{"formula": "VFeP", "sg": "Pnma", "xc": "r2SCAN", "density [g/cm^3]": 6.77, "formation energy with respect to competing phases [meV atom⁻¹]": -77, "E_coh per atom [eV atom⁻¹]": 4.95, "DOS at EF [per eV per atom]": 0.24}
{"formula": "Cs2HfSeS2", "sg": "Cmcm", "xc": "r2SCAN", "density [g/cm^3]": 4.69, "E_coh per atom [eV atom⁻¹]": 4.44}